HfMnRu2 (P4/mmm)
functional: DFT-r2SCAN
Hf magnetic moment: -0.05 μ_B
Mn magnetic moment: 3.69 μ_B
Ru magnetic moment: -0.07 μ_B

RhPd$_6$Ag (P4/mmm)
functional: DFT-r2SCAN
Rh magnetic moment: 1.34 μ_B

Fe$_2$Rh$_5$Ge (Pbam)
functional: DFT-r2SCAN
Fe magnetic moment: 3.44 μ_B
Ge magnetic moment: -0.04 μ_B

Sr$_2$CuZnO$_2$Se$_2$ (P3m1)
functional: DFT-r2SCAN
Cu magnetic moment: 0.30 μ_B

Rh$_4$Pt$_5$ (I4/mmm)
functional: DFT-r2SCAN
Rh magnetic moment: 0.83 μ_B

FeRh$_2$Cu$_2$ (R-3m)
functional: DFT-r2SCAN
Fe magnetic moment: 3.27 μ_B
Rh magnetic moment: 0.85 μ_B
Cu magnetic moment: 0.07 μ_B

inverse Heusler Fe$_2$MnGa
functional: DFT-r2SCAN
Mn magnetic moment: 3.33 μ_B
Ga magnetic moment: -0.11 μ_B

MnFeRh$_6$ (P4/mmm)
functional: DFT-r2SCAN
Mn magnetic moment: -3.75 μ_B
Fe magnetic moment: 3.34 μ_B

KU(PO$_4$)$_2$ (R-3)
functional: r2SCAN+U
U magnetic moment: 0.92 μ_B

Sc$_5$TiCo$_6$ (Cmmm)
functional: DFT-r2SCAN
Ti magnetic moment: -0.70 μ_B

Rb3Pu2TiSe6 (C2/m)
functional: r2SCAN+rVV10
Pu magnetic moment: 4.83 μ_B
Ti magnetic moment: 0.90 μ_B

UNTe (P4/nmm)
functional: DFT-r2SCAN
U magnetic moment: 1.13 μ_B
N magnetic moment: -0.14 μ_B
Te magnetic moment: -0.23 μ_B